Calculated properties

Y4Sc3Pd2 (C2/m) by DFT (r2SCAN) → calculated band gap 0.00 eV